Computed values

compound & case & method & remark & initial-state O 1s binding-energy shift caused by the defect (one atom 2.6 Å from the defect's centre, the higher in value of 2 sorts there) [eV] & initial-state O 1s binding-energy shift caused by the defect (one atom 2.8 Å from the defect's centre) [eV] & initial-state O 1s binding-energy shift caused by the defect (one atom 3.1 Å from the defect's centre, the 3rd highest in value of 3 sorts there) [eV] & initial-state O 1s binding-energy shift caused by the defect (one atom 3.1 Å from the defect's centre, the 2nd highest in value of 3 sorts there) [eV] & initial-state O 1s binding-energy shift caused by the defect (one atom 3.1 Å from the defect's centre, the highest in value of 3 sorts there) [eV] & initial-state O 1s binding-energy shift caused by the defect (one atom 3.2 Å from the defect's centre) [eV] \\
\hline
amorphous HfO2 film on amorphous SiO2 & O vacancy with added H (charge +1; 1.2 Å into the amorphous HfO2 from the interface; nearest its centre are H at 0.0 Å, Hf at 2.0 Å and Hf at 2.2 Å) in a stack & PBEsol on HSE06 geometries & atoms' shifts narrowly missed their lab check; one small model of the interface & 0.39 & 0.22 & 0.19 & 0.27 & 0.35 & 0.14 \\